Simulation summary

fluorinated wurtzite ZnO(10-10) with 11.9 F per nm², surface Zn atom (bonded to 3 F and O, and to Cl of the adsorbate; 1.4 Å below the adsorbate-free surface's top heavy atom) beside reacted AlCl3 (split into AlCl2 (on F and O) and Cl (on Zn)), at a coverage of 0.75/nm²; HSE06 ΔSCF on r²SCAN+rVV10 geometries (remark: its lab check passed, but had no case like this; the surface is metastable, as it has a lower form; other products may be lower); Zn 2p3/2 binding energy shift relative to the substrate peak: 0.74 eV